Within RPBE, Pd8NbTi (001) (#38) is found to have a RPBE ΔE_ads(*H) of -0.28 eV, a RPBE adsorption energy of OH of 0.70 eV and a RPBE adsorption energy difference ΔE_H − ΔE_OH of -0.98 eV.

Within RPBE, L10 InMg (101) is found to have a RPBE ΔE_ads(*H) of 0.23 eV, a RPBE adsorption energy of CO of -0.18 eV and a RPBE adsorption energy difference ΔE_H − ΔE_CO of 0.41 eV.

Within RPBE, Os2RuRe2 (100) (#40) is found to have a RPBE ΔE_ads(*H) of -0.43 eV, a RPBE ΔE_ads(*N) of -1.23 eV and a ΔE_H* − ΔE_N* (RPBE) of 0.80 eV.

The (100) surface of Mg2Pt2GeSi (P21/m) was studied in RPBE, where its RPBE ΔE_ads(*H) equals -0.10 eV, its RPBE adsorption energy of CH3 equals 0.91 eV and its RPBE adsorption energy difference ΔE_H − ΔE_CH3 equals -1.01 eV.

Within RPBE, IrRuFeP2 (0001) (#156) is found to have a RPBE ΔE_ads(*H) of -0.31 eV, a RPBE ΔE_ads(*S) of -0.93 eV and a ΔE_H* − ΔE_S* (RPBE) of 0.62 eV.

Ni4Co2Ge3 (10-10) (#193) was studied in RPBE, where its RPBE ΔE_ads(*H) equals -0.47 eV, its RPBE adsorption energy of CH3 equals 0.90 eV and its RPBE adsorption energy difference ΔE_H − ΔE_CH3 equals -1.37 eV.

Ni2TiMg2 (001) (#107) was studied in RPBE, where its RPBE ΔE_ads(*H) equals -0.09 eV, its RPBE adsorption energy of CO equals -0.54 eV and its RPBE adsorption energy difference ΔE_H − ΔE_CO equals 0.45 eV.

Within RPBE, GaV4Ge3 (001) (#140) (remark: relaxed again to a volume 9% larger than its try's) is found to have a RPBE ΔE_ads(*H) of -0.38 eV, a RPBE ΔE_ads(*N) of -1.08 eV and a ΔE_H* − ΔE_N* (RPBE) of 0.71 eV.

Within RPBE, AlInPd2 (100) (#4) (remark: relaxed again to a volume 10% larger than its try's) is found to have a RPBE ΔE_ads(*H) of 0.37 eV, a RPBE adsorption energy of CO of -0.60 eV and a RPBE adsorption energy difference ΔE_H − ΔE_CO of 0.97 eV.

Nb6TiS8 (001) (#10) was studied in RPBE, where its RPBE ΔE_ads(*H) equals -0.72 eV.

r-Al2Ti (116) was studied in RPBE, where its RPBE ΔE_ads(*H) equals -0.64 eV, its RPBE ΔE_ads(*N) equals -1.67 eV and its ΔE_H* − ΔE_N* (RPBE) equals 1.03 eV.